Calculated properties

Crystal & System & Theory & Remark & Defect charge stable across the Si bandgap [e] \\
\hline
P on Si's site near the interface of Si4O5N2 on Si(001) & 3.5 Å into the Si from interface 1 & TASK & one site in one model; shallow levels aren't counted & 1 \\
interstitial O near the SiO$_{2}$/Si(001) interface & 0.4 Å into the Si from interface 1, bonded to 2 Si at charge +2, bonded to 2 Si at charge -2 & HSE06 & one site in one model; shallow levels aren't counted; the defect moves or rebonds away from this site & 0.00 \\
P on Si's site near the interface of HfO2/SiO2 on Si(001) & 3.1 Å into the Si from interface 1, the upper (001) face of Si against SiO2 & HSE06 & one site in one model; shallow levels aren't counted & 1 \\